{"formula": "AlTi", "sg": "P4/mmm", "case": "L1_0 structure, equibiaxial tension in the (001) plane, stress-free along the normal", "xc": "r2SCAN", "remark": "not checked against measurements; run without spin, though a magnetic state lies lower at the highest stress; in r2SCAN an instability sets in before the peak", "ideal biaxial strength (first maximum of the true stress) [GPa]": 9.12, "nominal equibiaxial strain at the stress maximum [%]": 8, "ideal biaxial strength normalised to the biaxial modulus (σ_max/M)": 0.047}